a mean-field microkinetic model on r2SCAN+rVV10//rev-vdW-DF2 (worse than guessing on published processes) predicts that Rh growth on Rh(211) by thermal ALD with successive exposures to (1,5-cyclooctadiene)(cyclopentadienyl)rhodium, O₃ and H₂ (doses: 10 Pa for 2 s then 100 Pa for 10 s then 100 Pa for 10 s, with 5 s purges, cod: 1,5-cyclooctadiene) (remark: this model missed its lab check; every site acts as a step edge in the model; the precursor already loosens a ligand as it lands; the model has no sink for the precursor's carbon, so any that stays limits growth; saturation is unsure, as dense layers rebuild the surface; the slab's lower magnetic state isn't used) has a lower limit of the ALD temperature window (scanned from 50 to 400 °C) of 175 °C.